First-principles data

Compound & Case & Method & Remark & Molecular adsorption energy (negative if bound) [eV] \\
\hline
a-SiO$_{2}$ with a surface OH coverage of 4.1 per nm² & thiophene adsorbed, 1.45 nm² of surface per supercell & optB88-vdW//r2SCAN+rVV10 & not checked against measurements; one patch of a glass that a learned potential made; the reference surface relaxed to a lower form; the slab has a lower form & -0.84 \\